Q: What does r²SCAN give for an Au_{i} center in β-Si3N4 [P6_3/m] (M_tot = 0 μ_B at q = +1, M_tot = 1 μ_B at q = 0) (remark: such values missed their lab check)?
A: The emission width at 0 K (electron capture at charge +1) is 0.63 eV and the emission width at 0 K (hole capture at charge 0) is 0.58 eV.

Q: What does r²SCAN give for a Rh_{i} center in 4H-SiC (M_tot = 1 μ_B at q = 0, M_tot = 0 μ_B at q = -1) (remark: such values missed their lab check)?
A: The emission width at 0 K (electron capture at charge 0) is 0.27 eV.

Q: What does HISS give for a Fe_{Hf} center in m-HfO2 (M_tot = 5 μ_B at q = -1, M_tot = 4 μ_B at q = -2) (remark: the host also self-traps holes; such values missed their lab check)?
A: The emission width at 0 K (hole capture at charge -2) is 0.57 eV.